| crystal | space group | system | method | result |
|---|---|---|---|---|
| Mg2 Mn1 Ni3 | P63/mmc, hexagonal | neutral vacant manganese site, 36-atom cell | r2SCAN | DOS within ~0.4 eV of E_F 0.655 states/eV per atom; spin polarisation in the vicinity of the Fermi level -11.42 %; total magnetic moment per cell 20.58 μ_B; highest spin moment of any atom 3.561 μ_B |
| Ba1 Ga3 Si1 | I4mm, tetragonal | - | WC | DOS within ~0.4 eV of E_F 0.274 states/eV per atom |
| ScNb2Al | P4/mmm | Ti substituting for Sc, 1 in 8 | r2SCAN | DOS within ~0.4 eV of E_F 0.817 states/eV per atom |
| Al1 Ca2 Ni3 Si4 | P-4m2, tetragonal | thallium incorporated on the aluminum sublattice, 1 in 4 | r2SCAN | DOS within ~0.4 eV of E_F 0.382 states/eV per atom |